First-principles data

| Compound | Case | Method | Remark | Result |
|---|---|---|---|---|
| unsupported (100) nanosheet comprising 6 cationic layers of m-HfO2 (P21/c) | 1 × (O → 2 Cl) per face per cell, cell area 27 Å² | HSE06 on r2SCAN+rVV10 geometries | this method missed its lab check; the k-mesh can miss a band edge | ionisation energy from the bulk band edge (mean of both faces) 9.36 eV |
| Sb-substituted 4H-SiC (P63mc, 2.08% of C atoms replaced, dopant density 1.0×10²¹ cm⁻³) | neutral dopant in a periodic supercell, hexagonal site with 4 Si neighbors, undoped r2SCAN lattice parameters, 3m site symmetry, without SOC | LAK on r2SCAN geometries | not checked against measurements; another form is close in energy, and other methods may prefer it | doping-induced valence band edge shift (aligned at the host cores) 0.289 eV; remaining spectral weight at the top of the valence band 59 %; atom-projected weight of Sb at the valence band edge EV 22 % |
| neutral K atom interacting with a neutral Cr atom in vacuum | lowest unrestricted SCF solution located | scalar-relativistic Hartree-Fock | unlike r2SCAN's | net number of unpaired spins at a separation of 1.1 Å 5; net number of unpaired spins at a separation of 1.2 Å 5; net number of unpaired spins at a separation of 1.3 Å 5; net number of unpaired spins at a separation of 1.4 Å 5 |
| [Sr(NH2OH)(H2O)7]2+ cation in aqueous media | dodecahedral, singlet, ligand bound by 1 amine N, protonated at O on N; ligand, in any protonation state: hydroxylamine | ωB97M-V/SMD//B3LYP-D4 with 12 explicit outer waters | - | total outer-water charge (IAO) 0.43 e |